## ordered W0.5Mo0.5Si2(100) surface (No. 65), 4.6-Å-thick slab
DFT-PBE results
avg. NN distance rNN: 2.533 Å
film thickness measured between the outermost atomic centers: 2.486 Å
minimum interatomic distance: 2.526 Å

## YTaO4(001) surface (No. 4), 5.3-Å-thick slab
DFT-PBEsol results
avg. NN distance rNN: 2.022 Å
film thickness measured between the outermost atomic centers: 4.327 Å
minimum interatomic distance: 1.958 Å

## galena (PbS) (Fm-3m), (110) surface, 10.6 Å film
DFT-PBE results
avg. NN distance rNN: 2.873 Å
film thickness measured between the outermost atomic centers: 8.280 Å
minimum interatomic distance: 2.833 Å

## rock-salt TaC(110) surface (No. 225), 11.0-Å-thick slab
DFT-r2SCAN results
avg. NN distance rNN: 2.173 Å
film thickness measured between the outermost atomic centers: 9.472 Å
minimum interatomic distance: 2.092 Å

## MgSnAs2(11-20) surface (No. 160), 4.3-Å-thick slab
DFT-PBE results
avg. NN distance rNN: 2.555 Å
film thickness measured between the outermost atomic centers: 3.005 Å
minimum interatomic distance: 2.531 Å

## SnPt2Se6 (No. 12), two-dimensional (2D) nanosheet, number of layers: 1
PBE+D3(BJ) results
avg. NN distance rNN: 2.538 Å
thickness t measured between outermost atomic centres: 3.055 Å
lattice parameter a: 3.749 Å
lattice parameter b: 19.37 Å

## CoAgAl2(110) surface (No. 123), 4.0-Å-thick slab
DFT-PBEsol results
avg. NN distance rNN: 2.504 Å
film thickness measured between the outermost atomic centers: 2.135 Å
minimum interatomic distance: 2.405 Å

## Ag2In3(10-10) surface (No. 164), 4.1-Å-thick slab
DFT-PBEsol results
avg. NN distance rNN: 2.861 Å
film thickness measured between the outermost atomic centers: 2.702 Å
minimum interatomic distance: 2.856 Å